near-interfacial V_O defect containing 2 added H atoms, m-HfO2(001) on a-SiO2, distance from interface 1 into the amorphous SiO2: 6.2 Å | r2SCAN (remark: one site in one model; a metastable level in HSE06; its depth differs with its charge; the same calculation in HSE06 missed its lab check) | transition level above valence band of monoclinic HfO2 (+2/+1): 3.09 eV